Computed values

crystal, symmetry, functional, ρ [g/cm³], energy relative to competing phases [meV/atom], cohesive energy per atom [eV/atom], N(E_F) [per eV per atom]
CeMgNi₄, F4̄3m, r²SCAN, 7.86, -53, 4.38, 0.28
oP10-iron tetraboride, -, GGA-PBE, 4.59, 8, 6.16, 0.38